Within r²SCAN, TaNbC2 in R-3m is found to have a density of states within about 0.2 eV of the Fermi level of 0.351 states/eV per atom.

Within HSE, orthorhombic ordered Mg0.8Cd0.2O in Immm is found to have a computed band gap of 3.72 eV.

Within GGA-PBEsol, cubic Mg2Si in Fm-3m is found to have a computed gap between filled and empty levels of 0.113 eV.

The (11-20) surface of CsCd4As3 in R-3m (6.7 Å film) was studied in PET-OMAD-S (machine-learned potential), where its surface energy equals 0.41 J/m².

the monoclinic TiVGe2Si2(100) surface in C2 (8.3 Å film) was studied in GGA-PBEsol, where its surface energy equals 1.80 J/m².

Within SevenNet-0 (machine-learned potential), Pb_{In} (next to 1 Ga, 2 S and 1 Se) in monoclinic In2Ga2S3Se in Pm (1 in 8) (remark: doubtful: it relaxed to a cell whose proportions differ from the given one's by over 8%) is found to have a substitution energy of 0.46 eV.

Within r²SCAN, MoAlB MAB phase is found to have a density of states within about 0.4 eV of the Fermi level of 0.211 states/eV per atom.

the rhombohedral CsCrS2(11-20) surface in R-3m (7.3 Å film) was studied in GGA-PBE, where its largest spin moment on one atom equals 2.872 μB.

Within BLYP, a neutral O vacancy (next to 1 Cu and 3 In) in CuInAlO4 in R3m (28-atom cell, from the pure elements) (remark: doubtful: it includes the strain energy of another functional's geometry) is found to have a formation energy of 2.80 eV.

A 2D sheet of monoclinic Bi2InSbS2Te4 in Pm (2 layers) was studied in HSE06@PBE, where its computed band gap equals 0.88 eV.

the tetragonal Fe2CoPd(110) surface in P4/mmm (3.8 Å film) was studied in GGA-PBE (remark: doubtful: it includes the strain energy of another functional's geometry), where its surface energy equals 1.92 J/m².

monoclinic Al3PSbAs in Cm was studied in GGA-PBE, where its volume equals 24.6 Å³ per atom.